Computed values

bare NiSi(010), in the setting Pnma, whose b is the shortest axis, surface Ni atom (bonded to H and 4 Si, and to B of the adsorbate; 0.3 Å above the adsorbate-free surface's top heavy atom; one of 2 alike) beside intact adsorbed B2H6, coverage 0.89 per nm²; PBEsol ΔSCF on r2SCAN+rVV10 geometries (remark: its lab check passed, but had no case like this; the thin slab distorts; the surface is metastable, as it has a lower form; at best metastable, as a reacted form is lower; a bond of the surface opens); ΔBE(Ni 2p3/2) vs. the substrate peak -0.70 eV